Calculated properties

r²SCAN gives an In atom (bonded to 5 O; to 6 O without the defect; 2.50 Å from the defect) at an O vacancy holding one H (charge +1; as H on metal; the missing O was bonded to 3 In and 1 Ga; nearest metals In at 2.1 Å, In at 2.4 Å, In at 2.5 Å, Ga at 3.2 Å and Ga at 3.4 Å) in amorphous indium gallium oxide with an atomic In:Ga ratio of 3:1 (remark: such values missed their lab check, which had only other elements; a learned potential made the glass; includes a lasting rearrangement of the glass; the sign means little, as η is near 1) a ¹¹⁵In C_Q of 289 MHz and an electric field gradient asymmetry parameter of 0.98.
r²SCAN predicts that an In atom (bonded to 4 O; to 5 O without the defect; 3.78 Å from the defect) at an O vacancy (charge 0; the missing O was bonded to 1 In, 1 Ga and 1 Zn; nearest metals Ga at 1.4 Å, Zn at 1.8 Å, In at 2.2 Å, Zn at 3.0 Å and In at 3.5 Å) in low-density amorphous InGaZnO4 (5.24 g/cm³) (remark: such values missed their lab check, which had only other elements; a learned potential made the glass) has a ¹¹⁵In C_Q of 197 MHz and an electric field gradient asymmetry parameter of 0.75.
HSE06 on r2SCAN geometries predicts that an In atom (neighbours O at 2.10, 2.14, 2.14 and 2.21 Å; H at 1.80 Å; nearest metal In at 3.32 Å; 1.8 Å from the defect) at an O vacancy holding one H (charge -1; as H on metal; the missing O was bonded to 4 In; nearest metals In at 1.7 Å, In at 1.9 Å, In at 2.2 Å, In at 3.1 Å and In at 3.7 Å) in amorphous In-Ga-Zn oxide (In:Ga:Zn = 10:1:1) (remark: such values missed their lab check, which had only other elements; a learned potential made the glass; it may ionize in a larger cell; metals trap two of the electrons, and in HSE06 such forms are almost never as stable as charge +1) has a ¹¹⁵In C_Q of -161 MHz and an electric field gradient asymmetry parameter of 0.76.
HSE06 on r2SCAN geometries gives an In atom (bonded to 6 O at 2.03 to 2.22 Å) in amorphous 2:1:1 indium-gallium-zinc oxide (defect-free, quenched sample 3) (remark: such values missed their lab check, which had only other elements; a learned potential made the glass) a ¹¹⁵In C_Q of -123 MHz.